alpha-Al<sub>2</sub>O<sub>3</sub> (R-3c, #167), complex of a hydrogen interstitial and a gallium-for-aluminum substitution, M<sub>tot</sub> = 1 μ_B at q = -2, M<sub>tot</sub> = 0 μ_B at q = -3, metastable state at q = -2 by r²SCAN (remark: it has rearranged away from the named sites; the pair isn't bound at some charges; such values missed their lab check) → Franck–Condon relaxation energy in charge state -2 after a vertical transition from charge state -3 1.77 eV, dimensionless Huang–Rhys coupling constant S for the defect relaxing in charge state -2 from its charge -3 geometry 30, ħω_eff, charge state q = -2, along the -2/-3 configuration coordinate 52 meV, Franck–Condon relaxation energy in charge state -3 after a vertical transition from charge state -2 1.64 eV, dimensionless Huang–Rhys coupling constant S for the defect relaxing in charge state -3 from its charge -2 geometry 25, ħω_eff, charge state q = -3, along the -2/-3 configuration coordinate 58 meV
3C-SiC (F-43m, #216), nitrogen interstitial, spin magnetic moments of 1 and 0 μB in charge states 0 and -1, respectively by r²SCAN (remark: one charge would lose its carrier to a band; from an extrapolated curve; such values missed their lab check) → Franck–Condon relaxation energy in charge state -1 after a vertical transition from charge state 0 0.97 eV, dimensionless Huang–Rhys coupling constant S for the defect relaxing in charge state -1 from its charge 0 geometry 16